Simulation summary

At the r2SCAN+rVV10 level, BH4P(010) surface (Amm2, no. 38) shows a VBM depth below vacuum of 6.33 eV.
According to DFT (LDA), the (100) surface of CuTe2 (Pa-3) has an electron work function of 4.87 eV.
At the DFT (r2SCAN) level, Tm2O3 (C2/m) (remark: 4f moments left out) shows a magnetic moment per atom of 0.00 μ_B/atom.
According to hybrid DFT (HSE06), Ge2O6Ti (P42/mnm, no. 136) has a calculated energy band gap of 3.31 eV.
According to DFT (r2SCAN), O3SrTe (Pbca, no. 61) has a calculated density of 4.84 g cm⁻³, a signed distance to the hull of all other phases (positive above) of 64 meV per atom and a cohesive energy of 4.56 eV per atom. As measured, O3SrTe (phase not stated) has a density of 4.82 g/cm³.
According to r2SCAN+rVV10, RbSbTe4 (P-1, no. 2) (temperature: 300) has a lattice contribution to the thermal conductivity at 300 K, maximized over direction (Boltzmann equation, r2SCAN functional) of 0.62 W/(m·K), a r2SCAN-BTE orientationally averaged lattice thermal conductivity at 300 K in the isotopically pure limit of 0.47 W/(m·K), a relative weight of four-phonon processes in the scattering of heat-conducting phonons at 300 K (r2SCAN Boltzmann transport) of 9.8 %, a thermal-conductivity-weighted median phonon mean free path at 300 K from r2SCAN BTE calculations of 6.9 nm, a κ_ph,a (300 K, r2SCAN BTE) of 0.60 W/(m·K) and a lattice thermal conductivity along the b axis at 300 K (BTE, r2SCAN) of 0.30 W/(m·K).
At the DFT (r2SCAN) level, C3SiTi4(01-18) surface (R-3m, no. 166) shows an electron work function of 4.17 eV.
According to DFT (r2SCAN), AsGeLiMgMn2 (P4mm, no. 99) has a bulk modulus B_0 of 57 GPa.
At the r2SCAN+rVV10 level, HgIn2Te4 (P-42m, no. 111) shows a calculated density of 6.34 g cm⁻³, a signed distance to the hull of all other phases (positive above) of -12 meV per atom and a cohesive energy of 2.67 eV per atom. As measured, HgIn2Te4 (tetragonal, chalcopyrite type, I-4) has a density of 6.595 g/cm³ (calculated from lattice parameters).
At the r2SCAN+rVV10 level, Na3Se4 (Pm, no. 6) shows a calculated energy band gap of 1.13 eV.
At the DFT (r2SCAN) level, Al2La4MgO12Si (R-3, no. 148) shows an optical dielectric constant of 4.39, a frequency of the softest optical mode at the Brillouin-zone center of 38 1/cm, an ω_max(Γ) with LO–TO splitting of 772 1/cm and an average frequency ω_avg of the polar lattice vibrations of 178 1/cm.
According to r2SCAN+U, AlO4V (P-1, no. 2) has a calculated minimum direct band gap of 3.54 eV.
According to r2SCAN+U, AgCu4Ta3O12 (P-1) (temperature: 300) (remark: without scattering by spins) has a maximum directional κ_L at 300 K from the r2SCAN+U phonon Boltzmann transport equation of 3.60 W/(m·K), an average lattice thermal conductivity of the isotopically pure crystal at 300 K (BTE, r2SCAN+U) of 3.30 W/(m·K), a r2SCAN+U phonon thermal conductivity in the a direction at 300 K from Boltzmann transport theory of 3.13 W/(m·K), a κ_lat,b (300 K, BTE, r²SCAN+U) of 3.32 W/(m·K) and a κ_L along c at 300 K (r2SCAN+U, phonon BTE) of 3.14 W/(m·K).
At the DFT (r2SCAN) level, the (100) surface of Mg7ZnO8 (Fm-3m) shows a surface energy γ of 1.06 J/m².
According to anisotropic Eliashberg theory in r2SCAN, Ti5C4H (C2/m, no. 12) has an anisotropic Eliashberg T_c (r2SCAN, with any spin-orbit correction) of 0.0 K.
At the r2SCAN+rVV10 level, Ag2Sn2Te3(010) surface (P21/c, no. 14) shows a surface energy γ of 0.39 J/m².
At the hybrid DFT (HSE06) level, In3PS3 (C2221, no. 20) shows a calculated minimum direct band gap of 1.97 eV, a calculated density of 4.14 g cm⁻³ and a signed distance to the hull of all other phases (positive above) of 28 meV per atom. When In3PS3 (cubic) is measured, the density is 4.99 g/cm³.
At the DFT (r2SCAN) level, B2NSc2 (R-3m, no. 166) (spin-orbit: if heavy) shows a ρ_ph(300 K) along the best-conducting direction (r2SCAN, SOC-corrected where applicable) of 15.49 μΩ-cm, a maximum-to-minimum directional resistivity ratio from r2SCAN with any spin-orbit coupling correction of 1.51, a r2SCAN Ziman electron-phonon resistivity at 77 K, SOC-corrected where applicable of 0.50 μΩ-cm, a d ln ρ_e-ph/dT at T = 300 K (r2SCAN, SOC-corrected where applicable) of 0.537 % per K, a Drude relaxation time at 300 K (r2SCAN, with any spin-orbit correction) of 18.9 fs and a Drude plasma frequency from r2SCAN, SOC-corrected where applicable of 3.85 eV.
According to DFT (r2SCAN), AlO9SrTaTh2 (P21, no. 4) has a magnetic moment per atom of 0.00 μ_B/atom.
At the DFT (r2SCAN) level, Au3Ge2Sc3Sn(0001) surface (P3m1, no. 156) (remark: may be polar) shows a surface energy γ of 1.32 J/m².
According to DFT (r2SCAN), HgPdPt2S4 (P42/mmc, no. 131) has a mean atomic volume of 20.3 Å³/atom.
According to phonons alone in r2SCAN, at 300 K, BaZn5 (P6/mmm, no. 191) has an electronic mean free path ℓ at T = 300 K calculated with r²SCAN of 5.2 nm.
At the anisotropic Eliashberg theory in r2SCAN level, PtScSn (F-43m, no. 216) shows a superconducting transition temperature from anisotropic Eliashberg theory with the r2SCAN functional of 0.5 K.
According to DFT (r2SCAN), BiHf2NdO7 (Cc, no. 9) has a mean atomic volume of 14.3 Å³/atom.
At the DFT (r2SCAN) level, Zn2GeP2Se (I-4m2) shows a ΔH_f of -0.45 eV per atom.
At the DFT (r2SCAN) level, CdZnSb2 (Pca21) shows a calculated density of 6.53 g cm⁻³ and a cohesive energy of 1.99 eV per atom.
According to r2SCAN+rVV10, HfS5Sc2 (C2/m, no. 12) has a mean atomic volume of 22.0 Å³/atom.
According to hybrid DFT (HSE06), As3LiSi3 (Cmc21, no. 36) has a calculated minimum direct band gap of 1.37 eV.
According to DFT (r2SCAN), hexagonal MoP has a calculated density of 7.31 g cm⁻³, a signed distance to the hull of all other phases (positive above) of -114 meV per atom, a cohesive energy of 5.22 eV per atom and a density of states at the Fermi energy of 0.37 per eV per atom. Experiment gives it a density of 7.34 g/cm³.
According to r2SCAN+rVV10, Cs4GeSnTe8Zn2 (F222, no. 22) has a magnetic moment per atom of 0.00 μ_B/atom.
According to DFT (r2SCAN), Fe5MnTiV (P4/mmm, no. 123) has a calculated density of 7.25 g cm⁻³, a signed distance to the hull of all other phases (positive above) of 88 meV per atom, a cohesive energy of 4.55 eV per atom and a density of states at the Fermi energy of 0.72 per eV per atom.
At the G0W0 with spin-orbit coupling level, C3Y4 (I-43d, no. 220) shows a calculated energy band gap of 1.06 eV.